Computed values

Rh(Me-amd)(CO)2 adsorbed on Rh(111) precovered with 23.5 B per nm² (1.57 nm² cell, Me-amd: N,N'-dimethylacetamidinate) was studied in rev-vdW-DF2 (remark: the surface itself rearranges; an adsorbed state may be short-lived; the layer has a lower arrangement that the search missed; the search may have missed a lower arrangement of the layer), where its longest intra-adsorbate Rh-N bond length equals 2.35 angstrom.